According to GGA-PBEsol, a Pt_Ni center (site 1 of 3) in Ca₂Ni₃P₄ (P4̄m2, tetragonal) (1 of 12 replaced) has a substitution energy of 0.22 eV.
At the r²SCAN level, Hg substituting for In (site 3 of 4) in In4Sn3O12 (P1) (1 in 8) shows a substitution energy of 4.88 eV.
According to HSE, Cu substituting for Cd (site 1 of 3) in Cd5S3Se2 (C2) (1 in 15) (remark: doubtful: it includes the strain energy of another functional's geometry) has a substitution energy of 1.74 eV.
At the MACE-MPA-0 (machine-learned potential) level, a Mo_Ir center in fcc Ir (Fm3̄m, cubic) (1 of 27 replaced) shows a substitution energy of -1.17 eV.
According to r²SCAN, Pt substituting for Ag in Ni3AgCu2Sn2 (P-4m2) (1 in 4) has a substitution energy of -1.27 eV.
According to GGA-PBEsol, Si substituting for In in CsCl-type RhIn (Pm-3m) (1 in 16) has a substitution energy of -0.14 eV.
According to r²SCAN, a Li_Ni center (site 3 of 3) in VPd₄Ni₃Ge₄ (P4̄m2, tetragonal) (1 of 12 replaced) has a substitution energy of 0.36 eV.
According to r2SCAN+rVV10, a N_O center (site 1 of 2) in Ca₅VO₆ (C2/m, monoclinic) (1 of 24 replaced) (remark: not the ground state; doubtful: it includes the strain energy of another functional's geometry) has a substitution energy of 3.85 eV.
According to SCAN+rVV10, Nb substituting for Ge in rutile GeO2 (P42/mnm) (1 in 8) (remark: doubtful: it includes the strain energy of another functional's geometry) has a substitution energy of -2.14 eV.
At the PET-OMAD-S (machine-learned potential) level, a Bi_As center in Cu₃AsTe₄ (I4̄2m, tetragonal) (1 of 4 replaced) shows a substitution energy of -0.17 eV.
According to rev-vdW-DF2, Na substituting for Nb in C15 NbCr2 (Fd-3m) (1 in 8) (remark: doubtful: it includes the strain energy of another functional's geometry) has a substitution energy of 3.56 eV.
At the HSE level, a Pb_Ba center in BaOsF₆ (R3̄m, rhombohedral) (1 of 4 replaced) (remark: doubtful: it includes the strain energy of another functional's geometry) shows a substitution energy of 5.59 eV.